Computed values

According to r²SCAN+rVV10, the Ni_6 cluster on α-cristobalite SiO<sub>2</sub>(101) (2.4 OSiMe3/nm², 2.4 OH/nm²) (lowest heaped or upright form) (remark: may include a change of the surface itself; an atom lies within the surface) has a min. d(Ni–Ni), intracluster of 2.25 Å, a shortest distance to a surface H atom of 1.74 Å, an overall charge state of the cluster from Bader charge analysis of 0.31 e, a net Hirshfeld spin moment of the cluster of 4.1 Bohr magnetons and a binding energy of the cluster to the surface, relative to the free cluster in the same frozen geometry (positive if bound) of 2.20 eV.